Task: estimate the a calculation of effective masses (r2SCAN on HSE06's structure, without spin-orbit coupling) result for LiHfON [Pmmn].
Answer: average hole effective mass 0.40 m₀, m*_DOS,e 0.85 m₀, electron effective mass in the lightest direction 0.20 m₀, heaviest principal electron mass 4.32 m₀, energy separation to the next conduction band at the CBM 1.27 eV and m*_DOS,h 0.73 m₀

Q: What does r2SCAN meta-GGA give for GaPSi2 [#160]?
A: The cell volume per atom is 20.2 A^3/atom.